Computed values

Ca2ZnSn intermetallic [Fm-3m] was studied in DFT-r2SCAN, where its bulk elastic modulus equals 39 GPa.
Br1 Cs2 F6 Fe1 [I4/mmm] (uniaxial strain ε = +2.4% along [110]) was studied in LDA+U, where its net magnetic moment μ equals 0.5 μ_B/atom.
Fe3Co2 intermetallic [I4/mmm] was studied in DFT-PBEsol, where its a-axis length equals 2.790 Å, its unit-cell parameter c equals 14.06 Å, its D_calc equals 8.658 g cm⁻³ and its avg. NN distance rNN equals 2.411 Å.
Nb2Co3Sn2 intermetallic [R3m] was studied in BEEF-vdW, where its net magnetic moment μ equals 0.3 μ_B/atom.
Within G0W0+BSE, Ga5H9 [I4mm] (at 0.5 GPa) is found to have an exciton binding energy (lowest direct state) of 0.578 eV, a lowest bright exciton energy of 3.488 eV, a strong-absorption onset (α = 10 μm⁻¹) of 3.396 eV, a reflectance at 589 nm of 13.12 % and an index of refraction at 589 nm of 2.136.
Ti6CrMn5 intermetallic [Cmmm] was studied in DFT-r2SCAN (remark: doubtful), where its net magnetic moment μ equals 0.6 μ_B/atom.
Y3FeIn5 [P-62m] was studied in DFT-PBEsol (remark: not the ground state), where its elastic modulus C13 equals 60.50 GPa, its elastic modulus C33 equals 99.72 GPa, its elastic modulus C44 equals 62.87 GPa, its maximum local spin moment equals 1.818 μB, its Hill-averaged Poisson ratio equals 0.265 and its vL (polycrystal) equals 4.259 km s⁻¹.
Within MACE-MPA-0+D3(BJ) (machine-learned potential), C4H9PO4S [Pc] is found to have an average volume per atom of 11 Å³ per atom.
Within N12, Ag5Au3 intermetallic [P2/m] is found to have a formation energy of 0.0 eV/atom.
Within CHGNet 0.3.0 (machine-learned potential), GaAl3P3As [Pm] is found to have an average volume per atom of 21 Å³ per atom.
Within r2SCAN+rVV10, Ti3TaMn4 intermetallic [Pmmm] is found to have an electronic density of states near the Fermi level (within about 0.4 eV) of 1.079 states/eV per atom.
Within MS1, the sodium gallium telluride Na3GaTe4 [I-42m] is found to have an electronic density of states near the Fermi level (within about 0.2 eV) of 0.993 states/eV per atom.
Within DFT-PBEsol, Bi1 K2 Mg2 Sb1 [P21/m] is found to have an average volume per atom of 32 Å³ per atom.
the scandium copper carbide Sc2CuC2 [C2/m] was studied in PET-OMat-S (machine-learned potential) (remark: doubtful: it relaxed to a cell whose proportions differ from the given one's by over 8%), where its formation energy equals -0.2 eV/atom.
Within DFT-HSE06, Cd1 Pb3 Se1 Te3 [Cm] (pressure: 2 GPa) is found to have a calculated bandgap of 0.8 eV.
HfAg intermetallic [P4/nmm] (+1.5% shear deformation between [100] and [001]) was studied in DFT-PBEsol, where its electronic density of states near the Fermi level (within about 0.2 eV) equals 0.524 states/eV per atom, its average electron speed at the Fermi level equals 4.989 10⁵ m/s, its E_strained − E_unstrained equals 1.135 meV/atom and its τ_shear equals 1.284 GPa.
Ti2Re2S7Se [P3m1] (at 2 GPa) was studied in r2SCAN+D3(BJ), where its average volume per atom equals 18 Å³ per atom.
GdMoO4 [I41/amd] was studied in DFT-HSE06, where its maximum local spin moment equals 6.878 μB.
CsRbK2Ca4P4 [I4mm] was studied in DFT-r2SCAN, where its average volume per atom equals 33 Å³ per atom.
Within DFT-HSE06, Ba2BiH [P4/nmm] is found to have a bulk elastic modulus of 30 GPa.
IrCu7 intermetallic [P4/mmm] (+3.6% shear deformation between [100] and [001]) was studied in PET-OMat-S (machine-learned potential), where its E_strained − E_unstrained equals 4.433 meV/atom and its τ_shear equals 3.239 GPa.
rhombohedral UCdO4 was studied in mBEEF, where its harmonic mean of the directional hole effective masses equals 1.432 m0.
CoNiAl2 intermetallic [Pmma] ((010)-plane biaxial strain: -1%) was studied in DFT-PBEsol, where its electronic density of states near the Fermi level (within about 0.2 eV) equals 0.610 states/eV per atom, its E_strained − E_unstrained equals 1.585 meV/atom and its half-trace of the in-plane stress tensor (compression negative) equals -2.007 GPa.
Within DFT-PBEsol, the nickel beryllium zinc sulfide NiBeZn2S4 [I-42m] is found to have a formation energy of -0.7 eV/atom.
Measurements on unstrained As2S3 (phase not stated) find a smallest direct gap of 2.9 eV (single crystal, 10 K, strong direct-transition edge, optical absorption). orpiment (As2S3) ((010)-plane biaxial strain: -2%) was studied in LMBJ, where its calculated minimum direct band gap equals 2.595 eV.
V3As2 [P4/m] was studied in DFT-PBEsol, where its electronic density of states near the Fermi level (within about 0.4 eV) equals 0.821 states/eV per atom, its spin polarisation in the vicinity of the Fermi level equals 9.86 % and its maximum local spin moment equals 0.959 μB.
Au3TeSe3Br [R3m] (on the lattice of Ag3TeSe3Br) was studied in DFT-r2SCAN (remark: doubtful: the cell's symmetry or starting geometry may have kept it from a lower structure), where its electronic density of states near the Fermi level (within about 0.2 eV) equals 0.075 states/eV per atom.
Cd3ZnS4 [C2/m] was studied in DFT-HSE06, where its calculated minimum direct band gap equals 1.213 eV.
Within r2SCAN+D3(BJ), the zirconium platinum sulfide ZrPt2S6 [C2/m] is found to have an average volume per atom of 20 Å³ per atom.
W3MoO12 [I4mm] (+1.2% uniaxial strain along [100]) was studied in DFT-HSE06, where its calculated minimum direct band gap equals 1.444 eV, its median photon energy of the optical transitions equals 6.369 eV, its E_strained − E_unstrained equals 3.042 meV/atom and its applied uniaxial stress (σ > 0 for tension) equals 6.087 GPa.
Within LDA (VWN), NiRhPdGa intermetallic [F-43m] is found to have an electronic density of states near the Fermi level (within about 0.2 eV) of 1.250 states/eV per atom, an average electron speed at the Fermi level of 1.590 10⁵ m/s, a spin polarisation in the vicinity of the Fermi level of -52.66 % and a maximum local spin moment of 0.480 μB.
the palladium nickel platinum silicide PdNiPtSi2 [Pmc21] was studied in DFT-HSE06, where its electronic density of states near the Fermi level (within about 0.2 eV) equals 0.102 states/eV per atom.